compound & space group & method & computed E_gap [eV] & experimental value \\
\hline
Pb2GeS4 & P2_1/c & an optimally tuned hybrid with spin-orbit coupling & 2.73 & band gap 2.29 eV (α, monoclinic) \\
Al7ZrTa16O48 & Fmmm & HSE06 & 0.07 & - \\